DFT results

Task: estimate the r2SCAN+rVV10//rev-vdW-DF2 result for solid Sc(C5HMe4)2(allyl) (C5HMe4 has SMILES Cc1c(C)c(C)[cH-]c1C) (molecular crystal, space group P21/c, 4 formula units per primitive cell) (remark: the same calculation in rev-vdW-DF2 missed its lab check on differences between like compounds).
Answer: static sublimation energy (no vibrations) 132.3 kJ/mol and sublimation enthalpy at 298 K (estimated as the static energy minus 2RT) 127.4 kJ/mol

Q: What does rev-vdW-DF2 give for solid In2(CH2SiMe3)4(OSiMe3)2 (CH2SiMe3 has SMILES C[Si](C)(C)[CH2-]) (molecular crystal, space group P-1, 2 formula units per primitive cell)?
A: The density is 1.303 g/cm³.

Q: What does r2SCAN+rVV10 give for antipolar orthorhombic (Pbca) HfO2 with Sc on 12.5% of the cation sites and Ta on 12.5% of the cation sites (stress-free, one quasi-random Hf24Sc4Ta4O64 cell)?
A: The mean Bader charge of Sc is 2.13 e, the mean Bader charge of Hf is 2.73 e, the mean Bader charge of Ta is 3.04 e and the mean Bader charge of O is -1.35 e.

Q: What does ωB97M-V/C-PCM//B3LYP-D4 give for Si–Si oxidation by ClO⁻(aq) in silicon modeled as the Si(SiH<sub>3</sub>)<sub>2</sub>(OH)-SiH<sub>3</sub> cluster (3 further explicit waters, etchant at 1 mol/L, multistep oxidation) (remark: this method missed its lab check)?
A: The Gibbs energy barrier at 25 °C (largest rise from the reactants or any minimum reached first) is 39.4 kJ/mol and the log10 of the Eyring rate per bond in s⁻¹ (25 °C, 1 mol/L of etchant) is 5.9.

Task: estimate the ωB97M-V/C-PCM//B3LYP-D4 result for the Si–Ge bond-breaking reaction of the SiGe model cluster Si(GeH<sub>3</sub>)(OH)<sub>2</sub>-GeH<sub>3</sub> with HF and AcOH in water (3 further explicit waters, etchant at 1 mol/L, its parts already together, associative path) (remark: this method missed its lab check; ωB97M-V's barriers for Ge and SiGe are far above those from measured etch rates).
Answer: Gibbs energy barrier at 25 °C (largest rise from the reactants or any minimum reached first) 60.7 kJ/mol and log10 of the Eyring rate per bond in s⁻¹ (25 °C, 1 mol/L of preassociated etchant) 2.2

Task: estimate the r2SCAN+rVV10 result for the reaction Mo(CO)6 → Mo(CO)5* + CO at a full inhibitor layer of butyl(dimethylamino)dimethylsilane (bound by SiMe2(nBu)(NMe2) + H* → SiC6H15* + C2H7N; 2.1 per nm²) on a-SiO<sub>2</sub> (4.1 OH/nm²) (1.45 nm² cell) (remark: one patch of a glass that a learned potential made; the slab has a lower form).
Answer: reacting Mo-O distance at the transition state 3.47 Å and reacting Mo-C distance at the transition state 3.40 Å

Q: What does ωB97M-V//ωB97X-D3(BJ) give for gaseous NFBr2 (name: dibromofluoroamine) (remark: not checked against measurements)?
A: The adiabatic ionization energy is 9.73 eV, the vertical electron affinity is 1.05 eV and the adiabatic electron affinity (the anion is much stretched) is 2.39 eV.

Q: What does r2SCAN+rVV10 give for a lone Fe atom on a free-standing graphene sheet with a 555777-type double vacancy (at the transition state for passing through)?
A: The distance from the sheet's mid-plane is 0.08 Å, the Bader charge of Fe is 0.88 e, the Hirshfeld moment of Fe is 1.01 μB, the net spin moment is 0 μB, the shortest Fe-C distance is 1.71 Å and the deformation energy of the sheet is 6.67 eV.

Task: estimate the ωB97M-V//r2SCAN+rVV10 result for the ligand transfer F* + B(CH3)3 → CH3* + BF(CH3)2, which hands CH3 to a top Hf atom (originally bonded to 5 F and 3 O) on fluorinated m-HfO<sub>2</sub>(-111), F areal density 18.3 × 10¹⁴ cm⁻² (1.31 nm² cell) (remark: not checked against measurements; the starting site has a lower form; the surface is metastable, as it has a lower form).
Answer: adsorption energy before reaction (negative if bound) -0.43 eV, reaction energy (from the separated reactants to the separated products) 0.69 eV, reaction energy (from the separated reactants to the adsorbed products, before desorption) 0.60 eV and desorption energy of the gaseous product 0.09 eV

Task: estimate the LDA result for Mg,O-codoped wurtzite GaN with 4.17% of the cation sites occupied by Mg and 4.17% of the anion sites by O (stress-free, one quasi-random Ga46Mg2N46O2 cell) (remark: not checked against measurements).
Answer: lattice constant a 3.159 Å and lattice constant c 5.143 Å

Task: estimate the HISS result for the chlorine-on-oxygen substitutional defect in InGaZnO<sub>4</sub> (amorphous, 3 K/ps cooling) (at an O site originally bonded to Zn at 1.99 Å, In at 2.03 Å, In at 2.05 Å, Fermi level at the conduction band minimum, against ½Cl2 and ½O2) (remark: a learned potential made the glass; not checked against measurements; one site in one model; includes a lasting rearrangement of the glass).
Answer: formation energy (charge -1) 2.83 eV

Task: estimate the r2SCAN result for Ag migration by the interstitial mechanism in wurtzite AlN [P63mc] (path: the lowest for long-range travel within one plane, charge +1) (remark: not checked against measurements).
Answer: migration barrier 0.97 eV, migration volume (positive if pressure raises the barrier) 2.4 Å³, slope of the migration barrier with tensile biaxial strain in the (001) plane -66 meV/%, slope of the migration barrier with tensile strain under uniaxial stress along [100] (minimum over orientations) -26 meV/% and slope of the migration barrier with tensile strain under uniaxial stress along [100] (maximum over orientations) -18 meV/%